Within vdW-DF, the (100) surface plane of Al₃As₃In₂P₂ (space group C2) (4.5 Å film) is found to have an ionization potential (IP) of 4.6 eV.

The (100) surface of Al3AsSb2 (space group I-4m2) (4.3 Å film) was studied in r2SCAN+rVV10, where its ionization potential (IP) equals 5.3 eV.

A two-dimensional structure of S₄Se₂Sn₃ was studied in r2SCAN, where its ionization potential (IP) equals 6.5 eV.

Within HSE06, the (112̄0) surface plane of O₆SbSr₂Y (space group R3̄) (8.8 Å film) is found to have an ionization potential (IP) of 6.6 eV.

Within PBEsol, the (010) surface plane of ordered NaCl₀.₈Br₀.₂ (space group C2/m) (6.0 Å film) is found to have an ionization potential (IP) of 5.9 eV.

A two-dimensional structure of BiSSbTe₂ (space group Cm) (2 layers) was studied in HSE06@PBE (remark: doubtful), where its ionization potential (IP) equals 4.7 eV.

Within r2SCAN, the (001) surface plane of AlGa₂InSe₆ (space group C2/c) (9.8 Å film) is found to have an ionization potential (IP) of 6.3 eV.

Within HISS, a two-dimensional structure of C₂MnO₆ (space group R3̄) (4 layers) is found to have an ionization potential (IP) of 9.8 eV.

The (001) surface plane of BaBiBO₄ (barium bismuth oxyborate) (space group C2/m) (12.8 Å film) was studied in PBEsol, where its ionization potential (IP) equals 5.5 eV.

A two-dimensional structure of Ga₄In₂S₃Te₃ was studied in TASK (remark: doubtful), where its ionization potential (IP) equals 5.8 eV.

The (010) surface plane of N₃WY (space group C2/m) (3.6 Å film) was studied in MS-PBEl, where its ionization potential (IP) equals 5.0 eV.

The (001) surface plane of NaCl (sodium chloride) (8.4 Å film) was studied in MS2, where its ionization potential (IP) equals 6.8 eV. When NaCl (Fm-3m) is measured, the ionisation energy is 9 eV.

The (100) surface plane of AlBP₂ (space group Pmn2₁) (8.6 Å film) was studied in HSE06, where its ionization potential (IP) equals 5.8 eV.

Within PBEsol, the (001) surface plane of KAsF₆ (potassium hexafluoroarsenate) (space group C2/m) (16.8 Å film) is found to have an ionization potential (IP) of 9.7 eV.

Within LDA, the (010) surface of BaSnS3 (space group Pnma) (3.9 Å film) is found to have an ionization potential (IP) of 6.2 eV.

Within r2SCAN-L, a two-dimensional structure of Br₂CdO₂Sn₂ (space group C2/m) (2 layers) is found to have an ionization potential (IP) of 5.8 eV.

The (100) surface of Ge2Si5 (space group C2/m) (15.7 Å film, hydrogen-capped) was studied in LAK, where its ionization potential (IP) equals 4.8 eV.

The (112̄0) surface plane of CuKTe (space group P6̄m2) (6.6 Å film) was studied in LDA, where its ionization potential (IP) equals 4.3 eV.

The (112̄0) surface plane of Cd₂S₂SeSn (space group P3m1) (7.9 Å film) was studied in WC, where its ionization potential (IP) equals 4.6 eV.

Within r2SCAN+rVV10, a sheet of HfTiSe4 (space group C2/m) (1 layer) is found to have an ionization potential (IP) of 5.6 eV.

The (11-20) surface of LiBa2AgP2 (space group P-6m2) (11.1 Å film) was studied in N12, where its ionization potential (IP) equals 2.9 eV.

Within HSE06, lutetium at the calcium position (LuCa) in a sheet of AtCaF (1 in 8) (remark: doubtful) is found to have an ionization potential (IP) of 2.6 eV.

The (100) surface of BaNd2CoO5 (space group Immm) (3.7 Å film) was studied in PBEsol+U, where its ionization potential (IP) equals 3.0 eV.

Within PBEsol, the (001) surface plane of ordered Si₀.₅Sn₀.₅ (space group P4₃22) (8.9 Å film, hydrogen-capped) is found to have an ionization potential (IP) of 4.9 eV.